Task: estimate the a collision-limit estimate on r2SCAN-D4//PBE0-D3(BJ) result for the gas-phase reaction LaCp2Br → LaCp2 + Br (remark: not checked against measurements).
Answer: upper-bound log10 k(p→∞) at 200 °C, with k in s⁻¹ -35.2, upper-bound log10 k(p→∞) at 300 °C, with k in s⁻¹ -26.4 and upper-bound log10 k(p→∞) at 400 °C, with k in s⁻¹ -20.1